Simulation summary

| Compound | System | Method | Remark | O 1s binding energy shift in the initial-state approximation, relative to the O mean in the pristine film [eV] | O 1s binding energy shift in the initial-state approximation, relative to the same atom without the defect [eV] |
|---|---|---|---|---|---|
| amorphous InGaZnO4 of low density (5.53 g/cm³) | O atom (bonded to 1 In, 1 Ga and 1 Zn; 3.79 Å from the defect) at an O vacancy (charge 0; the missing O was bonded to 2 In, 1 Ga and 1 Zn; nearest metals Ga at 1.4 Å, Zn at 1.6 Å, In at 2.5 Å, In at 2.9 Å and Ga at 3.1 Å) | r²SCAN | not checked against measurements; a learned potential made the glass; with the core hole its sign may differ | -0.22 | -0.04 |